Calculated properties

Calculations on a Zr₈C₅N₃(0001) slab in R-3m, rhombohedral (terminated by half a layer of Zr, with CN₃ beneath) with DFT-r2SCAN yield a work function Φ of 3.53 eV.
With DFT-r2SCAN, we obtain for TiNiBe₄ in F-43m, cubic a NN Be–Be separation of 2.16 angstrom, a shortest Ni–Be bond length of 2.54 angstrom and a shortest Ti–Be bond length of 2.54 angstrom.
Calculations on the Vac(Mg) defect in MgZn₂(AsO₄)₂ in P2₁/c, monoclinic (growth conditions most conducive to defect formation) with r²SCAN with HSE06 band edges (remark: further charges may be stable) yield a defect formation energy E^f for a mid-gap Fermi level of 3.68 eV.
With DFT-HSE06, we obtain for the (010) surface of Hf3TiO8 in P-1 (ending in 2 O over O, from the bulk band edges) an electron affinity χ of 3.86 eV.
Calculations on the C(P) defect in BaP₁₀ in Cmc2₁, orthorhombic (on the 4a site, fractional coordinates 0, 0.45, 0.94) with r²SCAN with HSE06 band edges yield a number of unpaired electrons in the +1 charge state of 0.00, a number of unpaired electrons in the 0 charge state of 1 and a number of unpaired electrons in the -1 charge state of 0.00.
Calculations on a K2NiF4-type K₂MnF₄(001) slab (F-terminated, with K beneath, from the bulk band edges) with r²SCAN+U yield an electron affinity χ of 0.35 eV.
With DFT-r2SCAN, we obtain for the Vac(As)⁰ defect in RhAs₂ in P2₁/c, monoclinic (lattice site 4e, (x, y, z) = (0.34, 0.63, 0.13), at the As-rich chemical potential) a defect formation energy without geometry optimisation of 3.35 eV.
Calculations on the Vac(P) defect in Cd₂Ge₂As₃P in C2, monoclinic (growth conditions most conducive to defect formation) with r²SCAN+rVV10 with HSE06 band edges yield a defect formation energy E^f for a mid-gap Fermi level of 1.61 eV.
Calculations on the Cu(Y) defect in YCuSe₂ in C2/m, monoclinic with r²SCAN with HSE06 band edges (remark: further charges may be stable) yield a number of unpaired electrons in the -1 charge state of 1 and a number of unpaired electrons in the -2 charge state of 0.00.
Calculations on the O(Se) defect in RuAsSe in P2₁, monoclinic (on the 2a site, fractional coordinates 0.16, 0.37, 0.57) with r²SCAN with HSE06 band edges yield a number of unpaired electrons in the 0 charge state of 0.00, a number of unpaired electrons in the -1 charge state of 1 and a number of unpaired electrons in the -2 charge state of 0.00.
Calculations on a randomly substituted solid solution of LuₓTb₁₋ₓVO₄ (x = 0.75) in I4₁/amd, tetragonal with DFT-r2SCAN yield a ΔEf of -3.26 eV atom⁻¹.
With r²SCAN with HSE06 band edges, we obtain for Al on Si's site in Zn2GeSiN4 in I-4 (in equilibrium with the phases into which the crystal would decompose) a defect formation energy E^f for a mid-gap Fermi level of 1.06 eV.
Calculations on a Sr₃Cu₂Sc₂O₅S₂(101) slab in I4/mmm, tetragonal (terminated by half a layer of Sr, with O beneath) with DFT-r2SCAN yield a surface formation energy of 0.95 J/m2.
With r²SCAN with HSE06 band edges, we obtain for the F(O) defect in Sr₆TiO₈ in Fm-3m, cubic (crystallographic site 24e at (0.2, 0, 0), synthesis conditions most favoring the defect) (remark: further charges may be stable; Its formation energy is below zero at every Fermi level, so either the crystal takes up this defect in bulk, or a competing phase that would limit it isn't listed) a defect formation energy E^f for a mid-gap Fermi level of -1.48 eV.
Calculations on an YCo₃O₆(10-1) slab in C2/m, monoclinic (terminated by 3 O, with YCo₃ beneath) with r²SCAN+U yield a position of filled surface states above the valence band edge of 0.47 eV, a depth of empty surface states below the conduction band minimum of 0.41 eV and an azimuthally averaged tensile surface stress of 1.2 N/m.
With DFT-r2SCAN, we obtain for the Vac(B) defect in cubic BAs a trap level Et − Ev (-/0) of 0.48 eV, a trap level Et − Ev (2-/-) of 0.86 eV and a trap level Et − Ev (3-/2-) of 1.31 eV.